First-principles data

PBE+D3(BJ) run on hexagonal MoSSe in P63mc, No. 186, Bi_S defect, sublattice concentration 1/8 (remark: doubtful: the moment doesn't fit the electron count, so bands are partly filled on this k-mesh) finished: total magnetization of the cell = 0.849 Bohr magnetons, maximum atom-resolved spin moment = 0.125 Bohr magnetons
DFT (PBEsol) run on rutile titanium dioxide in P42/mnm, No. 136, neutral V_Ti defect, cell size N_atoms = 24 (remark: doubtful: the moment doesn't fit the electron count, so bands are partly filled on this k-mesh) finished: total magnetization of the cell = 3.741 Bohr magnetons, maximum atom-resolved spin moment = 0.671 Bohr magnetons
rVV10 run on hexagonal MoWS2Te2 in P-6m2, No. 187, P_S defect, sublattice concentration 1/8 (remark: doubtful) finished: total magnetization of the cell = 0.247 Bohr magnetons, maximum atom-resolved spin moment = 0.028 Bohr magnetons
DFT (PBEsol) run on orthorhombic GeSiO4 in Pmn21, No. 31, N_O defect (next to 1 Ge and 2 Si), 6.25% N doping finished: total magnetization of the cell = 1 Bohr magnetons, maximum atom-resolved spin moment = 0.553 Bohr magnetons
DFT-LDA run on Sn3Ge3N8 in R-3m, Al substituting for Ge (4-fold site), 1 in 6 (remark: doubtful) finished: total magnetization of the cell = 0.000 Bohr magnetons, maximum atom-resolved spin moment = 0.000 Bohr magnetons
PBE0 run on trigonal PtSnS4 in P-3m1, No. 164, As_S defect (next to 3 Pt), sublattice concentration 1/16 finished: total magnetization of the cell = 1 Bohr magnetons, maximum atom-resolved spin moment = 0.195 Bohr magnetons
DFT (PBE) run on monoclinic Al2LaRbAs2 in Pm, No. 6, Sn_As defect (3-fold site), sublattice concentration 1/8 (remark: doubtful) finished: total magnetization of the cell = 0.352 Bohr magnetons, maximum atom-resolved spin moment = 0.026 Bohr magnetons
vdW-DF run on monoclinic manganese phosphorus trisulfide in C2/m, No. 12, neutral H_i defect, cell size N_atoms = 30 (remark: doubtful) finished: total magnetization of the cell = 0.014 Bohr magnetons, maximum atom-resolved spin moment = 4.294 Bohr magnetons
DFT (PBEsol) run on hexagonal Ge3Si3N8 in P-6, No. 174, Al_Si defect, sublattice concentration 1/6 (remark: doubtful: the moment doesn't fit the electron count, so bands are partly filled on this k-mesh) finished: total magnetization of the cell = 0.852 Bohr magnetons, maximum atom-resolved spin moment = 0.132 Bohr magnetons
DFT (PBEsol) run on Ba2H3NO6 in P-62m, K substituting for Ba, 1 in 4 finished: total magnetization of the cell = 0.998 Bohr magnetons, maximum atom-resolved spin moment = 0.124 Bohr magnetons
r2SCAN meta-GGA run on W2Mo2S5Se3, I substituting for Se (site 2 of 3) in a sheet, 16.7% I finished: total magnetization of the cell = 1 Bohr magnetons, maximum atom-resolved spin moment = 0.720 Bohr magnetons
DFT (PBE) run on hexagonal TiSiC2 in P63mc, No. 186, As_C defect (next to 1 Si and 3 Ti), sublattice concentration 1/16 (remark: doubtful: the moment doesn't fit the electron count, so bands are partly filled on this k-mesh) finished: total magnetization of the cell = 0.873 Bohr magnetons, maximum atom-resolved spin moment = 0.133 Bohr magnetons
DFT (PBEsol) run on spinel zinc indate, neutral F_i defect, cell size N_atoms = 28 (remark: doubtful) finished: total magnetization of the cell = 0.345 Bohr magnetons, maximum atom-resolved spin moment = 0.063 Bohr magnetons
DFT (PBE) run on Cu2InAlO4 in P-3m1, neutral Cu-on-In antisite, 32-atom cell (remark: doubtful) finished: total magnetization of the cell = 0.125 Bohr magnetons, maximum atom-resolved spin moment = 0.064 Bohr magnetons
DFT-LDA run on rhombohedral AlGaB3N5 in R3m, No. 160, Sn_Al defect, sublattice concentration 1/4 (remark: doubtful) finished: total magnetization of the cell = 0.112 Bohr magnetons, maximum atom-resolved spin moment = 0.043 Bohr magnetons
DFT (PBEsol) run on cubic cesium hexafluoroaluminate, neutral V_Cs defect (6-fold site), cell size N_atoms = 40 finished: total magnetization of the cell = 1 Bohr magnetons, maximum atom-resolved spin moment = 0.099 Bohr magnetons